crystal, space group, system, method, computed band gap [eV]
Cl4KNa2Tl, P2/m, -, HSE06, 4.66
C2CuN3, Cmcm, +1% isotropic strain within the (001) plane, HSE06+D3, 3.94